Calculated properties

We ran r2SCAN on HSE06 geometries on Ta on Sn's site next to Zn on Sn's site in rutile SnO2 (space group P42/mnm) (charge +1, spin 1, about C1 symmetry, nucleus: Sn with 6 O at 2.01 to 2.15 Å, 2.15 Å from the atom with the most spin, mean of 2 alike) (remark: the isotropic part lacks core polarization) and found that its isotropic ¹¹⁹Sn hyperfine coupling a is 78.1 MHz and its axial ¹¹⁹Sn hyperfine coupling b (A∥ = a + 2b) is 2.92 MHz.